orthorhombic FrRb3TeSe (space group I212121, No. 24) was studied in DFT-HSE06, where its energy of mixing from FrRb3Te2 and FrRb3Se2 in the P-4m2 structure equals 5.941 meV/atom.